compound & system & functional & remark & result \\
\hline
bare Mo(110) & C atom (bonded to O and Cr, and to 3 Mo of the surface; one of 3 alike) of intact adsorbed Cr(CO)6, coverage 0.89 per nm² & PBEsol ΔSCF on r²SCAN+rVV10 geometries & its lab check passed, but had no case like this & C 1s core-level binding energy (CLBE, Fermi-level reference, aligned to one measured peak) 284.86 eV \\
clean Ge(100)-p(2×2) with buckled dimers & C atom (in C4H10Al; bonded to 2 H, C and Al; one of 2 alike) of reacted AlEt3 (split into C4H10Al (on Ge) and C2H5 (on Ge)), coverage 0.78 per nm² & r²SCAN ΔSCF on r²SCAN+rVV10 geometries & its lab check passed, but had no case like this; other products may be lower & C 1s core-level binding energy (CLBE, from the surface's pre-adsorption vacuum level, aligned to one measured peak) 288.39 eV \\
AlN(0001) with a 3:4 ratio of adsorbed F to top-layer Al & C atom (bonded to 3 H and C; C-C 1.57 Å) of intact adsorbed ZnEt2, coverage 1.00 per nm² & r²SCAN ΔSCF on r²SCAN+rVV10 geometries & its lab check passed, but had no case like this; the slab has an unscreened polarization field; the slab's own field lowers the top's lines by roughly 0.55 eV against the substrate's; at best metastable, as a reacted form is lower; a bond of the surface opens & C 1s core-level binding energy (CLBE, from the surface's pre-adsorption vacuum level, aligned to one measured peak) 291.10 eV \\
hydroxylated monoclinic ZrO2(-111), with 4.5 bridging OH per nm² & C atom (in C7H12NZr; bonded to H, 2 C and Zr; one of 5 alike) of the adsorbed product of the step O-Zr(C5H5)(NMe2)2* → O-ZrH(C5H5)(NMe2)* + MeN=CH2 (earlier: ZrCp(NMe2)3 binds at O-H and loses NMe2 as HNMe2), coverage 0.75 per nm² & HSE06 ΔSCF on r²SCAN+rVV10 geometries & its lab check passed, but had no case like this; the product may have lower forms & C 1s core-level binding energy (CLBE, from the surface's pre-adsorption vacuum level, aligned to one measured peak) 289.37 eV \\
a-SiO$_2$ with 2.1 OSiMe3/nm² and 2.1 OH/nm² & C atom (in C5H8O2; bonded to 3 H and C; one of 2 alike) of reacted acetylacetone (enol) (turned into C6H11O2 (with CH3 from the slab, on Si)), coverage 0.69 per nm² & HSE06 ΔSCF on r²SCAN+rVV10 geometries & its lab check passed, but had no case like this; one small patch, and a learned potential made the glass; the surface is metastable, as it has a lower form; other products may be lower & C 1s core-level binding energy (CLBE, from the surface's pre-adsorption vacuum level, aligned to one measured peak) 289.47 eV \\
pristine Ru(0001) & C atom (bonded to 3 H and C; C-C 1.50 Å; one of 2 alike) of intact adsorbed (3-aminopropyl)triethoxysilane, coverage 0.63 per nm² & RPBE ΔSCF on r²SCAN+rVV10 geometries & its lab check passed, but had no case like this & C 1s core-level binding energy (CLBE, Fermi-level reference, aligned to one measured peak) 285.09 eV \\
pristine Cu(111) & C atom (bonded to 3 H and N; one of 6 alike) of intact adsorbed P(NMe2)3, coverage 1.14 per nm² & r²SCAN ΔSCF on r²SCAN+rVV10 geometries & its lab check passed, but had no case like this; the hole is probably overscreened in this small cell & C 1s core-level binding energy (CLBE, Fermi-level reference, aligned to one measured peak) 285.67 eV \\
bare, unpassivated (100) TiN & C atom (in CH3; bonded to 3 H, and to Ti of the surface; one of 2 alike) of the adsorbed product of the step AlMe2* → AlMe* + Me* (earlier: AlMe3 monomer dissociates at its bond to Me), coverage 0.86 per nm² & r²SCAN ΔSCF on r²SCAN+rVV10 geometries & its lab check passed, but had no case like this; the program warned about the relaxation's electronic state; the product may have lower forms & C 1s core-level binding energy (CLBE, Fermi-level reference, aligned to one measured peak) 282.87 eV \\
pristine Pt(111) & C atom (in CH3; bonded to 3 H, and to Pt of the surface; one of 2 alike) of reacted AlMe3 (split into CH3Al (on Pt) and 2 × CH3 (on Pt)), coverage 0.94 per nm² & r²SCAN ΔSCF on r²SCAN+rVV10 geometries & its lab check passed, but had no case like this; other products may be lower & C 1s core-level binding energy (CLBE, Fermi-level reference, aligned to one measured peak) 282.95 eV \\
clean (0001) surface of β-Si$_3$N$_4$ & C atom (bonded to 2 O, and to N of the surface) of intact adsorbed CO2, coverage 0.67 per nm² & r²SCAN ΔSCF on r²SCAN+rVV10 geometries & its lab check passed, but had no case like this; the surface is metastable, as it has a lower form; less sure, as electrons probably drifted into a level that the hole pulls down & C 1s core-level binding energy (CLBE, from the surface's pre-adsorption vacuum level, aligned to one measured peak) 295.53 eV \\
a-InGaZnO$_4$ functionalized with OH at 6.9 groups/nm² & C atom (in C5H14NOSn; bonded to H, 2 C and Sn) of the adsorbed product of the step O-Sn(iPr)(NMe2)2* + H2O → O-Sn(iPr)(NMe2)(OH)* + HNMe2 (earlier: Sn(iPr)(NMe2)3 binds at O-H and loses NMe2 as HNMe2), coverage 0.86 per nm² & PBEsol ΔSCF on r²SCAN+rVV10 geometries & its lab check passed, but had no case like this; one small patch, and a learned potential made the glass; the surface is metastable, as it has a lower form; the product may have lower forms & C 1s core-level binding energy (CLBE, from the surface's pre-adsorption vacuum level, aligned to one measured peak) 289.61 eV \\
amorphous HfO$_2$ surface at a coverage of 6.7 F atoms per nm² & C atom (bonded to 3 H and O) of intact adsorbed MeOH, coverage 0.84 per nm² & r²SCAN ΔSCF on r²SCAN+rVV10 geometries & its lab check passed, but had no case like this; one small patch, and a learned potential made the glass; the surface is metastable, as it has a lower form; a bond of the surface opens & C 1s core-level binding energy (CLBE, from the surface's pre-adsorption vacuum level, aligned to one measured peak) 292.68 eV \\